Simulation summary

* monoclinic MnF3 (manganese fluoride) [C2/c], collinear uudd ordering: vdW-DF-cx+U (remark: doubtful: it relaxed to a cell whose proportions differ from the given one's by over 8%) highest spin moment of any atom 3.867 μ_B, energy relative to the solution from a ferromagnetic initial guess 23.77 meV per Mn atom [expt.: MnF3 (monoclinic, C2/c): ordered moment = 4 μB (for Mn, neutron diffraction)]
* C6H3F3 [C2/c], at 3 GPa: r2SCAN+D3(BJ)-ATM (remark: doubtful) reciprocal of the direction-averaged inverse hole effective mass 5.512 m_0